First-principles data

Cd2MnNiO4 (P3m1), 1 + 1 superlattice by LDA (remark: not the ground state; doubtful) => density of states within about 0.4 eV of the Fermi level 0.492 states/eV per atom, largest spin moment on one atom 3.514 μB
TiWV₂O₈ (titanium tungsten vanadium oxide) (P2, #3), (1,1) superlattice by r²SCAN => volume 10.5 Å³/atom